At the hybrid DFT (HSE06) level, rhombohedral Au2InSn4 (space group R-3m) shows a formation energy from the elements of -0.04 eV per atom. At the DD-r2SCANH level, tetragonal oxygen difluoride (OF2) (space group P42/mnm) shows a theoretical bandgap energy of 3.73 eV.